RP Ba4Sn3O10, at zero stress | DFT-LDA (remark: not checked against measurements) | energy relative to 3 perovskite BaSnO3 + 1 rock-salt BaO: -493.8 meV per formula unit